{"formula": "HfRh3Ta2Zn6", "sg": "Cmm2, #35", "xc": "DFT-r2SCAN", "mean distance from Hf to its 14 nearest neighbours [Å]": 2.936}
{"formula": "Hf5PdSbTi", "sg": "Pmm2, #25", "xc": "DFT-r2SCAN", "mean distance from Hf to its 14 nearest neighbours [Å]": 3.155}
{"formula": "Hf3Ru2Ti5", "sg": "P1, #1", "xc": "DFT-r2SCAN", "mean distance from Hf to its 14 nearest neighbours [Å]": 3.050}